hydroxylated α-Al2O3(0001) (15.3 bridging OH/nm²), surface O atom (bonded to 2 Al, and to Co of the adsorbate; accepting an H bond from O; 0.1 Å below the adsorbate-free surface's top heavy atom) beside the adsorbed product of the step O-H* + CoCp2 → O-Co(C5H5)* + CpH, adsorption density 0.73 nm⁻² / r2SCAN on r2SCAN+rVV10 geometries (remark: the program warned about the relaxation's electronic state; the product may have lower forms) / ground-state partial charge on O from Bader analysis -1.50 e / final-state partial charge on O from Bader analysis, including the charge of the core hole -0.88 e